Simulation summary

bare W(110), surface W atom (bonded to 10 W, and to Cl of the adsorbate; level with the adsorbate-free surface's top heavy atom; one of 9 alike) beside reacted MoCl5 (split into Cl2Mo (on W) and 3 × Cl (on W)), coverage 0.88 per nm²
functional: PBEsol ΔSCF on r2SCAN+rVV10 geometries
remark: its lab check passed, but had no case like this; other products may be lower
W 4f7/2 binding energy (referenced to the Fermi level, calibrated to one measured line): 31.20 eV
tungsten 4f7/2 core-electron binding energy shift (ΔCEBE) from the same level in the substrate: -0.19 eV